compound & symmetry & system & functional & remark & result \\
\hline
tetragonal K$_2$SeI$_4$ & I4/mmm & [001], [110] shear strain component = +2.25% & GGA-PBEsol & - & energy relative to the unstrained cell 0.262 meV/atom; shear stress 0.090 GPa \\
trigonal CdMgSTe & P3m1 & +1% uniaxial deformation along [0001], cell otherwise fixed & GGA-PBEsol & - & energy relative to the unstrained cell 0.631 meV/atom; uniaxial stress, positive in tension 0.764 GPa \\
rhombohedral KNbO3 & R3m & +0.75% uniaxial strain along [1-100] & r²SCAN & doubtful: the cells may differ in a second way, such as a distortion that only some of them made, so their differences needn't come from the stated change & energy relative to the unstrained cell 0.051 meV/atom; uniaxial stress, positive in tension 0.346 GPa \\
rhombohedral GaBP$_2$ & R3m & +1.5% biaxial strain parallel to (10$\bar{1}$0) & r²SCAN & - & energy relative to the unstrained cell 6.029 meV/atom; mean in-plane stress, positive in tension 3.993 GPa \\
InAlAsSb & Pmm2 & -3.6% biaxial strain in the (100) plane, other dimensions held & r²SCAN & - & energy relative to the unstrained cell 34.60 meV/atom; mean in-plane stress, positive in tension -5.743 GPa \\
monoclinic CdPbBr$_2$I$_2$ & C2/m & [010], [001] shear strain component = +3.38% & PET-OMat-S+D3(BJ) (machine-learned potential) & - & energy relative to the unstrained cell 1.365 meV/atom; shear stress 0.375 GPa \\
cubic ZnMn$_3$C & Pm$\bar{3}$m & (110) plane strained biaxially by +2.4%, remaining dimensions unchanged & GGA-PBEsol & doubtful & energy relative to the unstrained cell 8.468 meV/atom \\
orthorhombic tridymite (silica) & C222$_1$ & +2% biaxial strain parallel to (100) & PET-OMAD-S+D3(BJ) (machine-learned potential) & - & energy relative to the unstrained cell 3.131 meV/atom; mean in-plane stress, positive in tension 1.690 GPa \\
orthorhombic Li$_2$O (lithium oxide) & Pnma & uniaxially strained by -1% along [010] & GGA-PBEsol & - & energy relative to the unstrained cell 0.374 meV/atom; uniaxial stress, positive in tension -1.591 GPa \\
rhombohedral Ga$_3$InTe$_2$Se$_2$ & R3m & -1% biaxial strain parallel to (0001) & r2SCAN+D3(BJ) & - & energy relative to the unstrained cell 1.721 meV/atom; mean in-plane stress, positive in tension -0.988 GPa \\
powellite (calcium molybdate) & - & uniaxially strained by +1.5% along [110] & PET-OMAD-S (machine-learned potential) & - & energy relative to the unstrained cell 0.789 meV/atom; uniaxial stress, positive in tension 1.326 GPa \\
Ga5AlP4As2 & P3m1 & +1% uniaxial strain along [11-20] & PET-OMat-S (machine-learned potential) & - & energy relative to the unstrained cell 0.690 meV/atom; uniaxial stress, positive in tension 1.008 GPa \\
hexagonal boron nitride & - & +3.6% uniaxial deformation along [1$\bar{1}$00], cell otherwise fixed & r2SCAN+rVV10 & - & energy relative to the unstrained cell 30.81 meV/atom; uniaxial stress, positive in tension 30.78 GPa \\
orthorhombic ruthenium diboride & - & +1% biaxial strain parallel to (100) & MACE-MPA-0 (machine-learned potential) & - & energy relative to the unstrained cell 3.487 meV/atom; mean in-plane stress, positive in tension 6.160 GPa \\
B2 MnPd & Pm-3m & +3.6% shear strain between [110] and [001] & MACE-MPA-0 (machine-learned potential) & not the ground state & energy relative to the unstrained cell 5.488 meV/atom; shear stress 3.217 GPa \\
alpha′-InAg$_3$ & Pm$\bar{3}$m & uniaxially strained by +0.5% along [111] & HISS & doubtful: the k-mesh, or the interpolation on it, may be too coarse & energy relative to the unstrained cell 0.198 meV/atom; uniaxial stress, positive in tension 0.666 GPa \\
monoclinic ZrHf$_2$S$_6$ & Cm & +2% uniaxial deformation along [100], cell otherwise fixed & r²SCAN & - & energy relative to the unstrained cell 3.728 meV/atom; uniaxial stress, positive in tension 2.586 GPa \\
rhombohedral Pd$_3$Si$_2$ & R$\bar{3}$m & -1.2% biaxial strain parallel to (0001) & r²SCAN & doubtful & energy relative to the unstrained cell 3.068 meV/atom \\
orthorhombic AlGa$_3$Sb$_4$ & Amm2 & uniaxially strained by -1.2% along [001] & PET-OMAD-S (machine-learned potential) & - & energy relative to the unstrained cell 0.598 meV/atom; uniaxial stress, positive in tension -0.559 GPa \\
InAlWO6 & P-31c & +2% biaxial strain in the (0001) plane & SCAN+rVV10 & - & energy relative to the unstrained cell 9.900 meV/atom; mean in-plane stress, positive in tension 7.393 GPa \\
trigonal Sc$_3$As$_2$S & P$\bar{3}$m1 & +1.2% biaxial strain parallel to (0001) & PET-OMAD-S (machine-learned potential) & - & energy relative to the unstrained cell 2.441 meV/atom; mean in-plane stress, positive in tension 1.723 GPa \\
orthorhombic AlGa$_2$ScN$_4$ & Pmm2 & +3% uniaxial deformation along [100], cell otherwise fixed & N12 & - & energy relative to the unstrained cell 10.02 meV/atom; uniaxial stress, positive in tension 9.234 GPa \\
cubic ZnMg$_3$O$_4$ & Pm$\bar{3}$m & +2% biaxial strain parallel to (001) & r²SCAN & - & energy relative to the unstrained cell 6.958 meV/atom; mean in-plane stress, positive in tension 5.798 GPa \\
Sc3Sb2Se & Immm & -1.2% uniaxial strain along [100] & PET-OMAD-S (machine-learned potential) & - & energy relative to the unstrained cell 0.863 meV/atom; uniaxial stress, positive in tension -0.989 GPa \\